Calculated properties

Crystal; Space group; Functional; Remark; ΔH_f [eV atom⁻¹]
WCo2Zn; P4/mmm; PET-OMat-S (machine-learned potential); -; -0.03
CoPt2Al4; C2/m; DFT-PBEsol; -; -0.58
NaBaLaBr6; P3; vdW-DF2; doubtful: it includes the strain energy of another functional's geometry; -2.32
Tl2AsBi; I-42d; BEEF-vdW; doubtful: it includes the strain energy of another functional's geometry; 0.24